We ran vdW-DF3-opt2 on Li3SbSe3S (Cm, #8) and found that its excess enthalpy over a mechanical mixture of I-42m Li3SbS4 and I-42m Li3SbSe4 is 0.349 meV atom⁻¹.